A B dopant on a C site next to a vanadium dopant on a Si site in 4H-SiC (S = 1/2 defect in 4H, Q = -1, occupying C_k and Si_k, ~Cs symmetry) was studied in DD-PBE0 on HSE06 geometries (remark: a mean over unlike nuclei or directions; sensitive to the k-mesh), where its sum of B atomic spin populations equals -0.03 electrons, its sum of C atomic spin populations equals -0.01 electrons, its sum of Si atomic spin populations equals 0.07 electrons and its sum of V atomic spin populations equals 0.96 electrons.